Computed values

In experiments on SiC (F-43m), the smallest direct gap is 6.0 eV (cubic, 300 K). HSE predicts that beta-silicon carbide has a calculated smallest direct gap of 5.699 eV.
PET-MAD-S 1.6+D3(BJ) (machine-learned potential) gives GaAlAsSb [No. 160] a shear modulus (Hill average) of 33.77 GPa, a Young's modulus (Hill average) of 85.46 GPa, an elastic constant C11 of 110.9 GPa, an elastic constant C12 of 38.08 GPa, an elastic constant C13 of 30.96 GPa and an elastic constant C33 of 124.2 GPa.
Experiment gives unstrained MgSiO3 (enstatite, Pbca) a band gap of 8.8 eV (300 K, normal-incidence specular reflectance). HSE06@PBE gives high-temperature clinoenstatite (magnesium metasilicate) [No. 15] (biaxial ε∥ = -1%, (010) plane) a calculated smallest direct gap of 6.601 eV.
r²SCAN gives ordered Sn0.125Si0.875 [No. 156] (ε_[0001] = +2.4%, uniaxial) a mean transverse strain of -0.327 %.
PET-OMat-S (machine-learned potential) gives AlNbRu6 [No. 123] (+3.6% biaxial strain in (001), no Poisson relaxation) an energy relative to the unstrained cell of 54.43 meV/atom and a mean in-plane stress, positive in tension of 15.58 GPa.
LDA predicts that LaMnAg2 [P4/mmm] has a density of states within about 0.2 eV of the Fermi level of 0.760 states/eV per atom, a mean Fermi velocity of 3.983 10⁵ m/s, a spin polarisation near the Fermi level of -21.73 % and a largest spin moment on one atom of 3.824 μB.
r2SCAN+D3(BJ) predicts that ordered SnS0.5Se1.5 [No. 164] (biaxial ε∥ = +1%, (0001) plane) has a calculated band gap of 1.01 eV.
LDA predicts that Au2AgIn2 [No. 156] (4 GPa) (remark: doubtful) has a density of states within about 0.2 eV of the Fermi level of 0.331 states/eV per atom.
GLLB-SC gives CLYC (CLYC) (ε_[110] = -1%, uniaxial) (remark: doubtful) a hole mass (harmonic mean over directions) of 1.839 m_e.
HSE06@PBE gives Ge2CO2 [No. 119] a calculated smallest direct gap of 2.749 eV.
PET-OMat-S (machine-learned potential) gives Ge2Bi2Te5 [No. 8] (biaxial ε∥ = -1%, (100) plane) an energy relative to the unstrained cell of 1.484 meV/atom and a mean in-plane stress, positive in tension of -0.725 GPa.
GW (G0W0 from PBE) predicts that BVO4 [No. 82] has a calculated band gap of 5.17 eV.
GGA-PBE gives ScTaO4 (scandium tantalate) [No. 13] (in the LuTaO4 lattice) a hole mass (harmonic mean over directions) of 2.117 m_e.
HSE predicts that NiFeTiO5 [Amm2] has a net magnetic moment of 0.05 μB per atom.
MACE-MPA-0 (machine-learned potential) predicts that CdHgSTe [No. 160] has an elastic constant C44 of 11.30 GPa, a Poisson's ratio (Hill average) of 0.343, a longitudinal speed of sound in a polycrystal of 2.991 km/s, a transverse speed of sound in a polycrystal of 1.461 km/s and an elastic Debye temperature of 154.1 K.
HSE06@PBE predicts that ordered Hf0.5Zr0.5O2 [No. 7] has a calculated band gap of 5.95 eV.
r²SCAN gives ordered In0.75Ga0.25Te [No. 97] (biaxial ε∥ = -3%, (110) plane) a volume of 30.9 Å³ per atom.
GGA-PBEsol predicts that SrSc2NbO6 [No. 155] (1.5 GPa) has a change in volume of -1.231 %.
LDA gives GeSc2SeTe3 [No. 44] (ε_[010] = -1.5%, uniaxial) a longest distance from Ge to its first shell of neighbours of 3.113 Å and a mean transverse strain of 0.179 %.
r²SCAN predicts that Rb2TaNbO6 [No. 123] (remark: doubtful) has a mean electron effective mass of 0.44 electron masses.
r²SCAN predicts that TaMoCSi [No. 160] (biaxial ε∥ = -0.8%, (0001) plane) has a volume of 13.5 Å³ per atom.
GGA-PBE gives ScGaAl2N4 [No. 156] a hole mass (harmonic mean over directions) of 0.656 m_e.
PET-MAD-S 1.6 (machine-learned potential) gives HfTi2TaSi8 [No. 6] a formation energy of -0.50 eV per atom.
GGA-PBEsol gives BaCaZr2O6 [No. 38] (remark: without LO-TO splitting) a highest zone-center phonon frequency of 765 cm⁻¹.
MACE-MPA-0 (machine-learned potential) gives HfZrNiP [No. 11] a volume of 16.4 Å³ per atom.
GGA-PBEsol gives ordered Ga0.375Al0.625N [No. 8] (biaxial ε∥ = -1.5%, (001) plane) a longest distance from Al to its first shell of neighbours of 1.899 Å and a strain normal to the (001) plane of 1.025 %.
GGA-PBE predicts that zinc-blende GeC [F-43m] (+2.4% uniaxial strain along [111]) has a lattice constant a of 4.638 Å, a density of 5.639 g/cm³, a mean distance to the nearest neighbour of 2.000 Å, a shortest distance from C to its first shell of neighbours of 2.000 Å, a longest distance from C to its first shell of neighbours of 2.032 Å and a mean transverse strain of -0.220 %.
GGA-PBEsol predicts that Ce3ZrO8 [No. 12] has a shortest distance from O to its first shell of neighbours of 2.203 Å and a longest distance from O to its first shell of neighbours of 2.753 Å.
GGA-PBE gives Sc4FeAu9Si7 [P-6] a lattice constant a of 10.35 Å and a lattice constant c of 4.083 Å.
GGA-PBEsol predicts that Cs2AuAsCl6 [No. 225] has a volume of 27.3 Å³ per atom.
WC gives TiWRu2 [No. 123] a formation energy of -0.26 eV per atom.
PET-OMat-S (machine-learned potential) gives In2AuBi [F-43m] a volume of 26.2 Å³ per atom.